Task: estimate the WC result for intermetallic Au2CuSn in Fm-3m (under 4 GPa).
Answer: density of states within about 0.2 eV of the Fermi level 0.266 states/eV per atom and mean Fermi velocity 9.269 10⁵ m/s

Q: What does LAK give for ordered Mg0.25Hg0.75Se0.75Te0.25 in P3m1?
A: The volume is 31.8 Å³/atom.